First-principles data

MACE-MPA-0 (machine-learned potential) run on Ag2HgGeSe4 [#82] (remark: without LO-TO splitting) finished: highest-frequency Γ mode without LO–TO splitting = 221 cm⁻¹
GGA-PBEsol run on Ta4Pd3Pt3 [#65] finished: density of states within about 0.4 eV of the Fermi energy = 0.657 states/eV per atom, G_Hill = 95.07 GPa, Hill-averaged Young's modulus = 251.7 GPa, largest normal-mode wavenumber at the simulation cell's Brillouin-zone center = 202.6 cm⁻¹, mixing energy relative to Ta2Pd3 and Ta2Pt3 in the I4/mmm structure = -8.762 meV atom⁻¹, ν_VRH = 0.324
Stillinger-Weber (force field) run on CdHg3Zn4Se8 [P3m1] finished: G_Hill = 24.49 GPa, Hill-averaged Young's modulus = 64.60 GPa, C11 = 103.0 GPa, C12 = 46.18 GPa, C13 = 37.67 GPa, C33 = 88.96 GPa
HSE run on AlB3N4 [#115], pressurized to 3 GPa finished: calculated direct gap Eg,dir = 4.910 eV